DFT results

DFT (PBEsol) gives YbPtPb₂ (space group No. 123) a reflectance (589 nm) of 71.61 %, a refractive index at a wavelength of 589 nm of 1.865, a k at 589 nm of 4.250, a refractive index at a wavelength of 193 nm of 1.237 and a k at 193 nm of 1.631.

Measurements on CrIr3 (Pm-3m) find a = 3.801 Å (α', ordered Cu3Au type). DFT (PBEsol) gives CrIr₃ (space group No. 221) a lattice parameter along the a axis of 3.779 angstrom, a ρ_calc of 19.35 g/cc, an average nearest-neighbor distance of 2.672 angstrom and an average bond length from Cr to its 12 closest atoms of 2.672 angstrom.

DFT (PBEsol) predicts that Ti₄Fe₂IrRh (space group No. 129) (superlattice with 2/2 periodicity) has an atomic volume of 13.6 Å^3/atom.

DFT-LDA gives Cu₃Ni₃Li₂ (space group No. 166) (superlattice with 1/1 periodicity) a computed band gap of 0.00 eV.

DFT (PBEsol) predicts that Ba₄ZnCd (space group No. 129) (superlattice with 2/2 periodicity) has a DOS near EF (about ±0.4 eV) of 1.002 states/eV per atom.

PET-OMat-S (machine-learned potential) gives Co₄LiGaGe₂ (space group No. 129) (superlattice with 2/2 periodicity) an atomic volume of 11.6 Å^3/atom.

HSE12 predicts that CaLaTeSe (space group No. 99) (superlattice with 2/2 periodicity) has a computed band gap of 0.00 eV.

AM05 gives Ti₃Sb (space group No. 63) a DOS near EF (about ±0.4 eV) of 1.141 states/eV per atom.

rev-vdW-DF2 predicts that Hf2Sn2S7Te (space group Cm) has a DOS near EF (about ±0.4 eV) of 0.145 states/eV per atom.

MS-B86bl predicts that HfRuSi (space group No. 187) has a formation energy from the elements of -0.68 eV per atom.

hybrid DFT (HSE06) predicts that PdAu (space group No. 227) (superlattice with 2/2 periodicity) has a DOS near EF (about ±0.4 eV) of 0.337 states/eV per atom.

hybrid DFT (HSE06) gives Ti2Al3Pt3 (space group R-3m) (1 + 1 superlattice) a formation energy from the elements of -0.87 eV per atom.